| Compound | System | Method | Remark | Result |
|---|---|---|---|---|
| clean (111) surface of copper | Mo atom (bonded to 4 N) of intact adsorbed Mo(NtBu)2(NMe2)2, coverage 0.67 per nm² | RPBE ΔSCF on r²SCAN+rVV10 geometries | not checked against measurements; less sure for a transition metal in a compound | core-level Mo 3d5/2 binding-energy shift (relative to Mo bonded to 4 N in gaseous Mo(NtBu)2(NMe2)2, after adding the adsorbate-free surface's work function) -0.59 eV |
| TiO₂(110) (rutile, clean surface) | Mo atom (in F4Mo; bonded to 4 F, and to 2 O of the surface) of reacted MoF6 (split into F4MoO (with O from the slab, on O and Ti) and 2 × F (on Ti)), coverage 0.87 per nm² | HSE06 ΔSCF on r²SCAN+rVV10 geometries | not checked against measurements; other products may be lower; less sure, as electrons probably drifted into a level that the hole pulls down; less sure for a transition metal in a compound | core-level Mo 3d5/2 binding-energy shift (relative to Mo bonded to 6 F in gaseous MoF6) -4.87 eV |
| AlN(0001) with OH (θ = 3/4) and H₂O (θ = 1/4) coadsorbed on separate top-layer Al atoms | Mo atom (bonded to 2 O and 2 Cl, and to O of the surface) of intact adsorbed MoO2Cl2, coverage 1.00 per nm² | PBEsol ΔSCF on r²SCAN+rVV10 geometries | not checked against measurements; the slab has an unscreened polarization field; the surface is metastable, as it has a lower form; less sure, as electrons probably drifted into a level that the hole pulls down; less sure for a transition metal in a compound | core-level Mo 3d5/2 binding-energy shift (relative to Mo bonded to 2 O and 2 Cl in gaseous MoO2Cl2) -1.96 eV |